Simulation summary

2H-AgCoO2, Li_i defect, growth conditions giving the lowest defect formation energy / r²SCAN with HSE06 band edges / defect formation energy of the +1 charge state for E_F at the valence band edge 0.89 eV